Within LAK, HfTiB4 [P6/mmm] (+2.4% uniaxial strain along [0001]) is found to have a D(E) averaged from about 0.2 eV below to about 0.2 eV above EF of 0.112 states/eV per atom, a strain energy per atom of 7.262 meV/atom and a longitudinal stress in uniaxial tension (+) or compression (−) of 10.05 GPa.